Simulation summary

surface reaction CH(ads) + O(ads) → OH(ads) + C(ads) on Rh(211); RPBE//rev-vdW-DF2; activation barrier from the separately adsorbed reactants: 1.10 eV
the reaction CH2CHCHCH2O* + O* → CH2CHCCH2O* + OH* on Ru(10-11); optB88-vdW//rev-vdW-DF2 (remark: the same calculation in rev-vdW-DF2 missed its lab check); activation barrier from the separately adsorbed reactants: 1.20 eV